Calculated properties

monoclinic MgB2F8 [C2/m, monoclinic]; r2SCAN+SOC; valence-band spin splitting: 0.00 meV; valence-band linear Rashba/Dresselhaus spin-splitting coefficient: 0.00 eV Å; CB spin splitting: 0.00 meV; coefficient α of the linear-in-k spin splitting in the conduction band: 0.00 eV Å
tetragonal Cu2SrS2 [I41/amd, tetragonal]; r2SCAN+SOC; valence-band spin splitting: 0.00 meV; valence-band linear Rashba/Dresselhaus spin-splitting coefficient: 0.00 eV Å; CB spin splitting: 0.00 meV; coefficient α of the linear-in-k spin splitting in the conduction band: 0.00 eV Å
InAtBr [Cm]; r2SCAN+SOC; valence-band spin splitting: 390 meV; valence-band linear Rashba/Dresselhaus spin-splitting coefficient: 0.84 eV Å; CB spin splitting: 59 meV
Ba2MgB2S6 [C2/m]; r2SCAN+SOC; valence-band spin splitting: 0.00 meV; valence-band linear Rashba/Dresselhaus spin-splitting coefficient: 0.00 eV Å; CB spin splitting: 0.00 meV; coefficient α of the linear-in-k spin splitting in the conduction band: 0.00 eV Å
orthorhombic Mo2InRbO8 [Pnma, orthorhombic]; r2SCAN+SOC; valence-band spin splitting: 0.00 meV; valence-band linear Rashba/Dresselhaus spin-splitting coefficient: 0.00 eV Å; CB spin splitting: 0.00 meV; coefficient α of the linear-in-k spin splitting in the conduction band: 0.00 eV Å
triclinic C14H13F3O5 [P-1, triclinic]; r2SCAN+SOC; valence-band spin splitting: 0.00 meV; valence-band linear Rashba/Dresselhaus spin-splitting coefficient: 0.00 eV Å; CB spin splitting: 0.00 meV; coefficient α of the linear-in-k spin splitting in the conduction band: 0.00 eV Å
monoclinic LaSeO3F [P21/m, monoclinic]; r2SCAN+SOC; valence-band spin splitting: 0.00 meV; valence-band linear Rashba/Dresselhaus spin-splitting coefficient: 0.00 eV Å; CB spin splitting: 0.00 meV; coefficient α of the linear-in-k spin splitting in the conduction band: 0.00 eV Å
monoclinic ZrSc2K2S6 [C2/m, monoclinic]; r2SCAN+SOC; valence-band spin splitting: 0.00 meV; valence-band linear Rashba/Dresselhaus spin-splitting coefficient: 0.00 eV Å; CB spin splitting: 0.00 meV; coefficient α of the linear-in-k spin splitting in the conduction band: 0.00 eV Å
monoclinic ThCeSr2As4 [P2/m, monoclinic]; r2SCAN+SOC; valence-band spin splitting: 0.00 meV; valence-band linear Rashba/Dresselhaus spin-splitting coefficient: 0.00 eV Å; CB spin splitting: 0.00 meV; coefficient α of the linear-in-k spin splitting in the conduction band: 0.00 eV Å
tetragonal CdAg2GeTe4 [I-4, tetragonal]; r2SCAN+SOC; valence-band spin splitting: 0.00 meV; valence-band linear Rashba/Dresselhaus spin-splitting coefficient: 0.26 eV Å; CB spin splitting: 0.00 meV; coefficient α of the linear-in-k spin splitting in the conduction band: 0.29 eV Å
monoclinic C6H12O [Pc, monoclinic]; r2SCAN+SOC; valence-band spin splitting: 0.00 meV; CB spin splitting: 0.00 meV
trigonal TiGa5Y3O14 [P321, trigonal]; r2SCAN+SOC; valence-band spin splitting: 2 meV; CB spin splitting: 0.00 meV